First-principles data

Ge2Sb2Se7 (Cmcm) by r2SCAN+rVV10 -> net moment 0.00 μB/atom
Ti2VCN2 (Immm) by PBEsol -> density 5.64 g/cm³, energy above competing phases 86 meV/atom, states at Fermi level 0.46 per eV per atom
VRh (P4/mmm) by r²SCAN -> shear modulus 99 GPa, Young's modulus 264 GPa
WCu3 (P-3m1) by r²SCAN -> energy of formation 0.29 eV/atom
Nb7B2 (Pmmn) by r²SCAN -> density 8.23 g/cm³, energy above competing phases 25 meV/atom, cohesive energy 6.75 eV/atom, states at Fermi level 0.87 per eV per atom
Ba5Ta4O15 (P-3m1), (10-13) surface by r²SCAN -> surface energy 0.92 J/m2
ZrSe2 (Pmmn) by r2SCAN+rVV10 -> volume 27.0 Å³/atom
Li4W2Mn3H18 (Imm2), (112) surface, no spin by r²SCAN (remark: perhaps lowered by a distortion) -> surface energy 0.66 J/m2
Ca2SiO4 (C2/m) by r²SCAN -> density 3.05 g/cm³, cohesive energy 5.95 eV/atom; vs lab value: Ca2SiO4 (β, P21/c): density = 3.28 g/cm³ (293 K)
GaMoSbSe5 (P1) by r2SCAN+rVV10 -> density 5.74 g/cm³, energy above competing phases 39 meV/atom, cohesive energy 3.72 eV/atom
Hf2Mo2N (P4/nmm) by r²SCAN -> density 12.34 g/cm³, energy above competing phases 190 meV/atom, cohesive energy 6.44 eV/atom, states at Fermi level 0.83 per eV per atom
(120) Zr3O surface (Imma) by r²SCAN -> work function 3.12 eV
CrSi2-type NbGe2 by r²SCAN -> volume 16.2 Å³/atom
(10-4) TeS2 surface (P2/c) by r2SCAN+D4 -> surface energy 0.17 J/m2
SrFe2Si2 (I4/mmm), (001) surface, no spin by PBEsol -> surface energy 1.20 J/m2
Zn3AlCrN4 (P1) by r²SCAN (remark: the magnetic order is undecided) -> net moment 0.14 μB/atom